r2SCAN ΔSCF on r2SCAN+rVV10 geometries predicts that a Br atom (bonded to Hf; one of 2 alike) of intact adsorbed HfBr4 on hydroxylated monoclinic ZrO2(-111), with 4.5 bridging OH per nm² (coverage 0.75 per nm²) (remark: not checked against measurements; a bond of the surface opens) has a Br 3d5/2 core-electron binding energy shift (ΔCEBE) relative to Br bound to Hf in an isolated HfBr4 molecule of -3.02 eV, a Br 3d5/2 CLS in the initial-state approximation, relative to Br bonded to Hf in isolated HfBr4 molecules of -2.04 eV and a Br 3d5/2 core-level shift minus its initial-state part, relative to Br bonded to Hf in gas-phase HfBr4 of -0.98 eV.
RPBE ΔSCF on r2SCAN+rVV10 geometries gives a Br atom (in Br3Ti; bonded to Ti, and to Si of the surface; one of 2 alike) of reacted TiBr4 (split into Br3Ti (on Co and Si) and Br (on Co and Si)) on Si-terminated bare CoSi2(111) surface (outermost trilayer Si-Co-Si) (adsorbate coverage of 0.91 per nm²) (remark: not checked against measurements; other products may be lower) a ΔBE(Br 3d5/2) vs. Br bonded to Ti in TiBr4(g) (adsorbate-free surface work function Φ added) of -2.02 eV.
r2SCAN ΔSCF on r2SCAN+rVV10 geometries gives a Br atom (bonded to 2 La of the surface; accepting an H bond from O) of reacted HBr (split into Br (on La) and H (on O)) on bare hexagonal La2O3(0001) (coverage 0.83 per nm²) (remark: not checked against measurements; other products may be lower; a little less sure, as it converged slowly) a Br 3d5/2 core-electron binding energy shift (ΔCEBE) relative to Br bound to H in an isolated HBr molecule of -4.49 eV and a Br 3d5/2 core-level shift minus its initial-state part, relative to Br bonded to H in gas-phase HBr of -2.29 eV.
PBEsol ΔSCF on r2SCAN+rVV10 geometries gives a Br atom (in AlBr2; bonded to Al; accepting an H bond from O; one of 2 alike) of the adsorbed product of the step O-H* + AlBr3 → O-AlBr2* + HBr on surface-hydroxylated (0001) α-Al2O3 (areal density of bridging OH = 15.3 nm⁻²) (adsorbate coverage of 0.73 per nm²) (remark: not checked against measurements; the product may have lower forms) a Br 3d5/2 core-electron binding energy shift (ΔCEBE) relative to Br bound to Al in an isolated AlBr3 molecule of -3.80 eV.